First-principles data

DFT (PBE) predicts that AuGaS2 [C2/m] has a density of states within about 0.2 eV of the Fermi level of 0.289 states/eV per atom and a mean Fermi velocity of 5.502 10⁵ m/s. PBE+D3(BJ) gives Li2PbGeSe4 [I-4, no. 82] a calculated smallest direct gap of 1.056 eV. SevenNet-0 (machine-learned potential) predicts that Hf6TiC7 [R-3m, no. 166] has a lowest optical phonon at the zone centre (negative if imaginary) of 58.55 cm⁻¹. PET-MAD-S 1.6 (machine-learned potential) gives Ta2Nb3CN4 [Cm, no. 8] an energy of formation of -1.20 eV per atom. DFT (PBE) gives TaNbN [Cm, no. 8] (+0.8% isotropic strain within the (001) plane) a density of states within about 0.2 eV of the Fermi level of 0.390 states/eV per atom, an energy relative to the unstrained cell of 2.268 meV/atom and a mean in-plane stress, positive in tension of 3.428 GPa. DFT (PBE) gives Al2InGaO6 [P-6m2, no. 187] a mean electron mass of 0.25 electron masses. DFT-LDA gives Hg5S2Se2Te [Imm2, no. 44] a volume of 28.2 Å³ per atom. PW91 gives ZnTlGaO4 [R3m, no. 160] (keeping the ZnTlAlO4 lattice) a calculated smallest direct gap of 0.449 eV. optB88-vdW gives 3R-MoSSe [R3m, no. 160] (-3% isotropic strain within the (0001) plane) a volume of 19.1 Å³ per atom. GFN1-xTB (tight binding) predicts that TiS2 [P-3m1, no. 164] (-3% isotropic strain within the (0001) plane) (remark: doubtful: it relaxed to a cell whose proportions differ from the given one's by over 8%) has a density of states within about 0.2 eV of the Fermi level of 0.266 states/eV per atom, a mean Fermi velocity of 1.100 10⁵ m/s, an energy relative to the unstrained cell of 12.45 meV/atom and a mean in-plane stress, positive in tension of -4.225 GPa. DFT (PBE) gives ZnMn5Ir2 [Amm2, no. 38] (remark: doubtful) an energy of formation of -0.09 eV per atom. PBE+D3(BJ) gives Sn2SSe2Te [P3m1, no. 156] (+2% (0001) biaxial strain, out-of-plane dimension fixed) a density of states within about 0.2 eV of the Fermi level of 0.212 states/eV per atom, an energy relative to the unstrained cell of 7.334 meV/atom and a mean in-plane stress, positive in tension of 2.221 GPa. DFT (PBE) predicts that MnNi [R-3m, no. 166] (keeping the RuNi lattice) has a net moment of 1.77 μB per atom. DFT (PBEsol) gives SrAg2Si2 [I4/mmm, no. 139] (+3% isotropic strain within the (001) plane) a lowest optical phonon at the zone centre (negative if imaginary) of 72.28 cm⁻¹. revPBE predicts that B2 CoGa has a density of states within about 0.2 eV of the Fermi level of 0.632 states/eV per atom and a mean Fermi velocity of 2.450 10⁵ m/s. r2SCAN meta-GGA predicts that Cd2ZnO3 [C2/m, no. 12] has a density of states within about 0.4 eV of the Fermi level of 0.144 states/eV per atom. HSE06@PBE predicts that SnSiC2 [P3m1, no. 156] has a calculated band gap of 1.88 eV. r2SCAN meta-GGA predicts that Cu2InGaO4 [P-3m1] has an energy of formation of -1.36 eV per atom. SevenNet-l3i5 (machine-learned potential) gives Al3As2Sb [Imm2] (-2% biaxial strain in the (001) plane) a volume of 25.6 Å³ per atom. GW (G0W0@PBE) gives Mg2STe [P3m1, no. 156] a calculated band gap of 2.88 eV. DFT (PBE) gives Sr2NbRuO6 [C2/m] a density of states within about 0.2 eV of the Fermi level of 0.323 states/eV per atom, a spin polarisation near the Fermi level of -84.91 % and a largest spin moment on one atom of 0.778 μB. DFT (PBE) gives SbF3 [Fm-3m, no. 225] a mean electron mass of 0.52 electron masses. r2SCAN meta-GGA predicts that Cs2Pb2Br3I3 [Pmmm, no. 47] (pressure: 0.5 GPa) has a volume of 45.3 Å³ per atom. PET-OMat-S (machine-learned potential) gives Hg2AsCl [R3m, no. 160] a volume of 32.2 Å³ per atom. DFT (PBE) predicts that monoclinic LiYO2 (+2.4% (001) biaxial strain, out-of-plane dimension fixed) has a mean distance to the nearest neighbour of 2.035 Å, a shortest distance from Li to its first shell of neighbours of 1.939 Å and a longest distance from Li to its first shell of neighbours of 2.033 Å. DFT (PBE) gives Mo2PtNi [P2/m] an energy of formation of 0.02 eV per atom. PET-OMat-S (machine-learned potential) gives a two-dimensional crystal of Mo2NbS5Se an energy of formation of -0.91 eV per atom. GFN1-xTB (tight binding) gives GaAlP2 [P3m1, no. 156] (under uniaxial strain of +1% in the [1-100] direction) a volume of 22.0 Å³ per atom. MACE-MPA-0 (machine-learned potential) gives CdCuGa4O8 [F-43m, no. 216] a lowest optical phonon at the zone centre (negative if imaginary) of 112.6 cm⁻¹. r2SCAN meta-GGA gives a two-dimensional crystal of SnGeSb4Se8 a calculated smallest direct gap of 0.787 eV. PET-OMat-S (machine-learned potential) predicts that In7AlN6Sb2 [Pm, no. 6] (remark: without LO-TO splitting) has a top optical phonon of 660 cm⁻¹. CHGNet 0.3.0 (machine-learned potential) predicts that ZrTiO4 [Pc] (-1.2% biaxial strain in the (010) plane) has an energy relative to the unstrained cell of 2.260 meV/atom and a mean in-plane stress, positive in tension of -2.667 GPa.